Calculated properties

crystal	case	functional	remark	valence band offset (this phase's VBM minus the wurtzite film's, aligned on the anions) [eV]	lowest unoccupied level with respect to that of the wurtzite film, using the anions for alignment [eV]
layered hexagonal GaN co-doped with 16.7 cat% Mg and 16.7 cat% Hf, held flat	in-plane lattice fixed to that of wurtzite (0001) at +2% biaxial strain, one Ga32Mg8Hf8N48 special quasirandom structure	HSE06 on r2SCAN+rVV10 geometries	not checked against measurements	0.50	0.37
layered hexagonal GaN co-doped with 16.7 cat% Ca and 16.7 cat% Ti, held flat	in-plane lattice fixed to that of wurtzite (0001) at 0% biaxial strain, one Ga32Ca8Ti8N48 special quasirandom structure	HSE06 on r2SCAN+rVV10 geometries	not checked against measurements	0.19	-0.13